Calculated properties

At the r²SCAN+rVV10 level, cadmium gallium bromide (CdGaBr3) in Pnma, no. 62 shows a density ρ of 4.88 g/cm^3, an energy relative to competing phases of 56 meV atom⁻¹ and an energy of cohesion of 2.59 eV atom⁻¹. At the DFT-PBEsol level, MgB2C2 in P2221, no. 17 shows a calculated minimum direct band gap of 0.86 eV. At the r²SCAN+rVV10 level, potassium scandium telluride (K3ScTe3) in C2/m, no. 12 shows an atomic volume of 40.9 Å³/atom. At the r²SCAN+rVV10 level, thallium indium bromide (TlInBr3) in P21/c, no. 14 shows a bulk modulus of 12 GPa. According to DFT-r2SCAN, K2Hf4Zr2C3O6 in C2/m has an enthalpy of formation of -2.34 eV atom⁻¹. According to DFT-r2SCAN, the (112) facet of titanium copper germanide (TiCuGe) in I4/mmm, no. 139 (slab: large) has a r2SCAN Ead(OH) of -0.89 eV. At the DFT-HSE06 level, Sm3Si6N11 in P4bm, no. 100 (remark: 4f levels left out) shows a calculated minimum direct band gap of 4.20 eV. According to DFT-r2SCAN, zirconium aluminum germanide (Zr5Al13Ge2) in I-4, no. 82 has an enthalpy of formation of -0.49 eV atom⁻¹.